Simulation summary

According to DFT (PBEsol), PdNi (P4mm) (remark: doubtful: the average over energy may be far from the value at the Fermi level itself, and can even change the other way) has a spin polarization near EF of -54.65 %.
According to DFT (PBEsol), Sn2Pb2Ga (P2/c) has a D(E) averaged from about 0.2 eV below to about 0.2 eV above EF of 0.460 states/eV per atom.
According to PET-MAD-S 1.6 (machine-learned potential), a V_Se^× center in ordered W0.25Mo0.75Se0.5Te1.5 (Pmm2) (24-atom cell, chemical potentials of the pure elements) (remark: doubtful: it includes the strain energy of another functional's geometry) has a formation enthalpy of 3.00 eV.
According to DFT (PBEsol), the (100) AgIrSi2 surface (Pmn21) (7.1 Å thick layer) has a mean distance to the closest neighbouring atom of 2.377 angstrom, a geometric slab thickness excluding atomic radii of 5.708 angstrom and a minimum atomic pair distance r_min of 2.298 angstrom.
According to DFT (PBEsol), ordered NaBr0.5Cl0.5 (P4/mmm) has an ε(0) of 7.0.
At the DFT (PBE) level, Os2LuSi2 (I4/mmm) shows a D(E) averaged from about 0.2 eV below to about 0.2 eV above EF of 0.583 states/eV per atom.
According to PET-OMAD-S (machine-learned potential), HfTi2Nb3N6 (Pmm2) has an average volume per atom of 10.3 A^3/atom.
According to PET-MAD-S 1.6 (machine-learned potential), S substituting for Ge (next to 1 Ge and 3 Sn) in SnSi2Ge3 (P3m1) (1 in 12) has a substitution energy of 0.39 eV.
According to DFT (PBE), the (11-20) ordered YSc0.5Ga0.5N2 surface (R3m) (4.9 Å thick layer) has a calculated Eg^dir of 0.401 eV.
At the DFT (PBE) level, the (100) ordered In0.6Al0.4As0.4Sb0.6 surface (Imm2) (4.4 Å thick layer) shows a valence band maximum below the vacuum level of 4.90 eV.
At the DFT (r2SCAN) level, Li4C2SO5 (C2) (remark: doubtful: it includes the strain energy of another functional's geometry) shows a ΔE_mix vs. C2/c Li2CO3 and C2/c Li2CS3 of 32.78 meV per atom.
According to GLLB-SC, ordered In0.5Ga0.5Se0.5Te0.5 (Cm) has a direction-averaged hole mass mh (harmonic mean) of 0.224 m0.